Ag2CO3 (space group P21/m, No. 11), (001) facet, slab thickness = 5.0 Å / PW91 / electron affinity (EA) 4.33 eV
BaCeO3 (space group Pnma, No. 62), (001) facet, slab thickness = 12.4 Å / DFT-r2SCAN / electron affinity (EA) 3.03 eV
HfTiO4 (space group C2/m, No. 12), (100) facet, slab thickness = 10.0 Å / DFT-r2SCAN / electron affinity (EA) 3.90 eV
ZnSiN2 (space group R3m, No. 160), (11-20) facet, slab thickness = 6.2 Å / HSE06@PBE / electron affinity (EA) 3.90 eV
AlVC2 (space group R3m), (11-20) surface, 9.8 Å film / DFT-PBEsol / electron affinity (EA) 3.86 eV
InGaAlN3 (space group P3m1), (11-20) surface, 8.1 Å film / HSE06@PBE / electron affinity (EA) 4.08 eV
LiCaP (space group P-62m, No. 189), (10-10) facet, slab thickness = 18.0 Å / HSE06@PBE / electron affinity (EA) 1.68 eV
Al2AsBi (space group R3m, No. 160), (11-20) facet, slab thickness = 8.4 Å / DFT-HSE06 / electron affinity (EA) 3.79 eV
brucite-type H2MnO2, free-standing 2D crystal, 3 layers thick / DFT (LDA) (remark: not the ground state) / electron affinity (EA) 1.89 eV
InAlSbBi (space group R3m, No. 160), (11-20) facet, slab thickness = 9.2 Å / PBE+rVV10L / electron affinity (EA) 3.89 eV
Ga3Te2Se (space group Cm, No. 8), free-standing 2D crystal, 2 layers thick / HSE06@PBE / electron affinity (EA) 3.47 eV
orthorhombic tridymite (SiO2) (space group C2221), (110) surface, 8.7 Å film / DFT-PBEsol / electron affinity (EA) 3.10 eV; vs observed: SiO2 (phase not stated): electron affinity = 0.9 eV